NdTlBr4 (C2/c) by r2SCAN+rVV10 => nearest neighbours (Nd–Br) 2.82 Å, nearest neighbours (Tl–Br) 3.22 Å